Calculated properties

Within ωB97X-D3(BJ), gaseous NbH5⁻ (doublet, anion of: niobium pentahydride) is found to have a shortest central atom–ligand distance d(Nb–H) of 1.768 angstrom, a longest Nb–H distance from the central atom to a ligand of 1.842 angstrom, a smallest H–Nb–H bond angle of 67 degrees and a max. bond angle H-Nb-H of 134 degrees.